DFT results

Formula & System & Theory & Remark & Result \\
\hline
one He atom on free-standing graphene with a divacancy & - & rev-vdW-DF2 on r2SCAN+rVV10 geometries & r2SCAN+rVV10 missed its lab check on the few such cases measured; partly strain, at r2SCAN+rVV10's lattice constant & energy of the penetration transition state with respect to the free gas 3.06 eV; activation energy for permeation from the physisorbed state 3.08 eV \\
extra Na atom in ordinary-density amorphous SiO$_2$ built by bond switching & charge state 0, averaged over cells & DD-PBE0 on r2SCAN geometries & not checked against measurements; the glass is a bond-switching model; charge or spin leaves the guest in some cells; an electronic state is unsure & activation barrier for moving 10 Å from the ground-state site 0.38 eV \\
gas-phase formation of Nb(SiCl$_3$)Cl$_4$ and HCl from NbCl$_5$ and SiHCl$_3$ by silylation & - & transition-state theory with Eckart tunneling on PBE0-D3(BJ)//ωB97X-D3(BJ) & not checked against measurements & log10 of the high-pressure-limit rate constant (cm³ molecule⁻¹ s⁻¹) at 100 °C -31.1; log10 of the high-pressure-limit rate constant (cm³ molecule⁻¹ s⁻¹) at 200 °C -27.7; log10 of the high-pressure-limit rate constant (cm³ molecule⁻¹ s⁻¹) at 300 °C -25.5; log10 of the high-pressure-limit rate constant (cm³ molecule⁻¹ s⁻¹) at 400 °C -23.9 \\
Sc–Zr pair (neutral atoms, isolated) & zero of energy at infinitely separated atoms, lowest electronic state obtained & scalar-relativistic LDA & not checked against measurements & interaction potential at an internuclear distance of 0.25 Å 8871.3 eV; interaction potential at an internuclear distance of 0.3 Å 5858.2 eV; interaction potential at an internuclear distance of 0.35 Å 4041.2 eV; interaction potential at an internuclear distance of 0.4 Å 2779.7 eV; interaction potential at an internuclear distance of 0.45 Å 1980.1 eV; interaction potential at an internuclear distance of 0.5 Å 1457.5 eV \\
hydrogen-terminated germanium (110) with one Ge-H bond per top-layer atom & etch step (*Ge)(*GeH)2GeH + H2O(g) + H2O(g) → (*Ge)(*GeH)GeH(OH) + *GeH2 + H2O(g) (H2O breaking the Ge-Ge chain bond, with a second H2O as the proton's relay), simulation cell of 1.36 nm² & r2SCAN+rVV10 & - & TS imag. freq. (lower limit) 544 cm-1 \\
Ru–Te pair (neutral atoms, isolated) & lowest state identified, atoms colliding head-on, vs. initial relative kinetic energy & scalar-relativistic PBE0 & not checked against measurements & distance of closest approach at 1 eV 1.928 Å; distance of closest approach at 3 eV 1.857 Å; distance of closest approach at 10 eV 1.698 Å; distance of closest approach at 30 eV 1.490 Å; distance of closest approach at 100 eV 1.223 Å; distance of closest approach at 300 eV 0.967 Å \\
amorphous phase of InGaZnO$_4$ (270 K/ps quench) & O atom (bonded to 2 In and 2 Zn; 3.24 Å from the defect) at interstitial H (charge -1; as H on metal; nearest metals Ga at 1.5 Å, Zn at 2.5 Å, In at 2.6 Å, Zn at 2.9 Å and In at 3.3 Å) & LAK on r2SCAN geometries & such values missed their lab check; a learned potential made the glass; usually not the lowest form at this charge; the sign means little, as η is near 1 & ¹⁷O quadrupole coupling constant (C_Q) -1.93 MHz \\
aqueous equilibrium [AuI2]⁻ + I⁻ ⇌ [AuI3]²⁻ & - & DLPNO-CCSD(T)/CBS//B3LYP-D4 plus ωB97M-V/SMD solvation with no outer waters & the same calculation in ωB97M-V/SMD missed its lab check; the method's mean absolute error on like measurements is 9.5 log units & log10 of the stability constant at 25 °C -6.9 \\